[r2SCAN+D3(BJ)] CdGeI₆ (P312, trigonal) (remark: doubtful): DOS near EF (about ±0.2 eV) = 0.238 states/eV per atom
[DFT-r2SCAN] (100)-oriented Ti₄NbN₅ surface (I4/m, tetragonal), d_slab = 13.5 Å: DOS near EF (about ±0.2 eV) = 0.430 states/eV per atom